DFT results

1. interstitial H near the interface of amorphous Al2O3 on amorphous InGaZnO4, 1.7 Å into the amorphous InGaZnO4 from interface 2, bonded to 1 O at charge +1, bonded to 1 In at charge -1: r2SCAN (remark: one site in one model; shallow levels aren't counted) charge state stable throughout the band gap of amorphous InGaZnO4 1 e
2. interstitial H near the a-SiO2/a-InGaZnO4 interface (model 2), d = 3.5 Å from interface 2 into a-InGaZnO4, bonding: 1 O (q = +1), 1 Ga + 1 In (q = -1): HSE06 (remark: one site in one model; shallow levels aren't counted; its depth differs with its charge) charge state stable throughout the band gap of amorphous InGaZnO4 1 e
3. an O vacancy with added 2 H near the interface of amorphous HfO2 on amorphous InGaZnO4, 0.8 Å into the amorphous InGaZnO4 from interface 1: HSE06 (remark: one site in one model; shallow levels aren't counted; the passivant doesn't stay bonded at the defect; includes a wider rearrangement of the stack) charge state stable throughout the band gap of amorphous InGaZnO4 4 e